Calculated properties

Task: estimate the HSE06 result for CuIn2PS2 (space group I-4m2, No. 119).
Answer: calculated bandgap 1.0 eV

Q: What does r2SCAN give for Rb7O3F (space group Cmcm, No. 63)?
A: The calculated bandgap is 1.5 eV.